{"compound": "4H-silicon carbide", "system": "Be-P pair (Be(Si)–P(Si)), 4H polytype, charge 0, spin 1/2, on the hexagonal site of Si and the quasi-cubic site of Si, about C1 symmetry, nucleus: Si with 4 C at 1.86 to 1.90 Å, 1.86 Å from the atom with the most spin, the 3rd highest in isotropic coupling's size of 3 such", "method": "PBEsol on HSE06 geometries", "remark": "the isotropic part lacks core polarization", "isotropic ²⁹Si hyperfine coupling a [MHz]": 16.6, "axial ²⁹Si hyperfine coupling b (A∥ = a + 2b) [MHz]": -0.11}